Crystal, Symmetry, Case, Method, Result
Ag3PS4, "Pmn2_1, no. 31", "(100) biaxial strain, ε∥ = +1%, ε⊥ = 0", PET-MAD-S 1.6 (machine-learned potential), energy difference ΔE with respect to the unstrained lattice 1.510 meV per atom; ⟨σ∥⟩ (tension positive) 1.100 GPa
chalcopyrite ZnGeAs2, -, -, LDA, lowest ω_opt(Γ) (< 0 if imaginary) 68.69 cm⁻¹
AlMoNb2, "P4_2/mmc, no. 131", in the V2MoAl lattice, r2SCAN, intrinsic resistivity at 300 K 67.7 μΩ·cm
YBaSe2F, "P4/mmm, no. 123", -, PBEsol, enthalpy of formation -2.55 eV/atom